First-principles data

SiO$_2$ glass of ordinary density modelled by the bond-switching method, one Xe atom; transition-state theory on r²SCAN on r²SCAN+rVV10 geometries (remark: not checked against measurements; the glass is a bond-switching model; uncertain by an order of magnitude or more; a real film may be far more permeable); log10 P (P in mol m⁻¹ s⁻¹ Pa⁻¹, dilute gas, 25 °C, median of 5 cells) -63.5; log10 P (P in mol m⁻¹ s⁻¹ Pa⁻¹, dilute gas, 200 °C, median of 5 cells) -45.4; log10 P (P in mol m⁻¹ s⁻¹ Pa⁻¹, dilute gas, 400 °C, median of 5 cells) -36.2; log10 P (P in mol m⁻¹ s⁻¹ Pa⁻¹, dilute gas, 900 °C, median of 5 cells) -26.9
amorphous TiO2, one triplet O2 molecule, at one cell's bottleneck, in a ring of 6 Ti and 6 O atoms, centred 1.53 Å from the nearest atom of the undisturbed glass, closest contact O to O 2.27 Å; transition-state theory on r²SCAN+rVV10 (remark: not checked against measurements; a learned potential made the glass; bonds of the glass change; the search can miss sites where the gas takes an electron or reacts; a lower path may be missing; uncertain by an order of magnitude or more; a real film may be far more permeable); log10 of that cell's dilute-gas permeability in mol/(m s Pa) at 25 °C -68.3; log10 of that cell's dilute-gas permeability in mol/(m s Pa) at 200 °C -48.8; log10 of that cell's dilute-gas permeability in mol/(m s Pa) at 400 °C -38.9
amorphous MgSiO3, one He atom; transition-state theory on r²SCAN on r²SCAN+rVV10 geometries (remark: not checked against measurements; a learned potential made the glass; uncertain by an order of magnitude or more; a real film may be far more permeable); log10 P (P in mol m⁻¹ s⁻¹ Pa⁻¹, dilute gas, 25 °C, median of 5 cells) -31.9; log10 P (P in mol m⁻¹ s⁻¹ Pa⁻¹, dilute gas, 200 °C, median of 5 cells) -25.1; log10 P (P in mol m⁻¹ s⁻¹ Pa⁻¹, dilute gas, 400 °C, median of 5 cells) -21.6; log10 P (P in mol m⁻¹ s⁻¹ Pa⁻¹, dilute gas, 900 °C, median of 5 cells) -18.1